| Crystal | Space group | System | expt. | Functional | Result |
|---|---|---|---|---|---|
| brucite magnesium hydroxide | P-3m1 | - | bulk modulus = 40 GPa (brucite, 298 K) | PBEsol, Reuss's bound, as under hydrostatic pressure | bulk modulus 50 GPa |
| rock-salt lithium chloride | - | r2SCAN-optimized structure | refractive index = 1.662 (at 589 nm, 298 K) | r2SCAN with independent particles and G0W0's gap, at long wavelengths | refractive index 1.64; birefringence 0.000 |